| formula | case | method | remark | result |
|---|---|---|---|---|
| a-GaZnO (Ga:Zn = 2:1) | Zn atom (with a share of the trapped electrons; neighbours O at 2.01, 2.10 and 2.11 Å; nearest metal Ga at 2.40 Å; 1.58 Å from the defect) at an O vacancy with one H 2.5 Å away (charge -1; as H on metal; the missing O was bonded to 2 Ga and 2 Zn; the metals nearest to the vacant site are Zn at 1.6 Å, Ga at 2.1 Å, Ga at 2.2 Å, Zn at 2.4 Å and Ga at 3.6 Å) | r2SCAN | such values missed their lab check; a learned potential made the glass; metals trap two of the electrons | electric quadrupole interaction constant C_Q(⁶⁷Zn) 23.8 MHz; electric field gradient asymmetry parameter 0.45 |
| W(CH₃)₆ + OH → W(CH₂)(CH₃)₅ + H₂O TS (abstraction, gas phase) | doublet path | ωB97X-D3(BJ) | - | unsigned imaginary frequency νi 308 cm^-1; net Hirshfeld charge on the first reactant moiety 0.05 e; net spin population on the first reactant fragment 0.26 |